| formula | space group | case | functional | remark | energy of the lowest-lying plasmon mode for the most conducting or the mean polarization [eV] |
|---|---|---|---|---|---|
| SrSnP | No. 129 | - | r2SCAN+rVV10, for the best-conducting or the mean polarisation | - | 12.67 |
| BaZnPb3 | No. 221 | - | r2SCAN, for the best-conducting or the mean polarisation | - | 8.63 |
| LuPdGa | No. 62 | - | r2SCAN, for the best-conducting or the mean polarisation | - | 14.08 |
| RbAuC4 | R-3m | - | r2SCAN+rVV10, for the best-conducting or the mean polarisation | - | 1.59 |
| ScTi2PtN | No. 140 | - | r2SCAN+rVV10, for the best-conducting or the mean polarisation | - | 13.26 |
| Ba2MgGa3 | No. 8 | - | r2SCAN, for the best-conducting or the mean polarisation | - | 10.79 |
| Ba4PtGa2 | No. 164 | wavelength: 633, thickness: 10 | r2SCAN, for the best-conducting or the mean polarisation | - | 9.10 |
| PdAsS | No. 62 | - | r2SCAN, for the best-conducting or the mean polarisation | above a zero of ε1 at 1.70 eV that is too damped to count | 19.27 |
| Y8B9F8 | No. 38 | - | r2SCAN+rVV10, for the best-conducting or the mean polarisation | - | 2.02 |
| Zr3CdC | No. 63 | - | r2SCAN+rVV10, for the best-conducting or the mean polarisation | - | 16.31 |
| LuCo2B2 | I4/mmm | - | r2SCAN, for the best-conducting or the mean polarisation | above a zero of ε1 at 2.51 eV that is too damped to count | 15.46 |
| Ca2Cu12Al5 | No. 166 | - | r2SCAN, for the best-conducting or the mean polarisation | - | 13.45 |
| KMg3Pt2 | P6/mmm | - | r2SCAN+rVV10, for the best-conducting or the mean polarisation | - | 7.54 |
| Sr2Mg2Hg | I4/mmm | - | r2SCAN, for the best-conducting or the mean polarisation | - | 8.29 |
| ThIrP | No. 187 | wavelength: 633, thickness: 10 | PBEsol, for the best-conducting or the mean polarisation | above a zero of ε1 at 0.64 eV that is too damped to count | 15.43 |
| TiTe | No. 194 | - | r2SCAN+rVV10, for the best-conducting or the mean polarisation | - | 17.97 |